Simulation summary

Calculations on a dangling bond on a Si atom bonded to three O atoms, near the interface of nitrided SiO2 on Si0.75Ge0.25(110) strained to Si (6.1 Å into the amorphous SiO2 from interface 1, total charge 0, reaction: Si• + HF → Si-F + H) with HISS (remark: one path at one site in one model; the released atom ends up bonded, not free; the reactants have a lower arrangement; not checked against measurements) yield an IS energy referenced to the separated reactants, neutral dangling bond and gas-phase HF of -0.16 eV.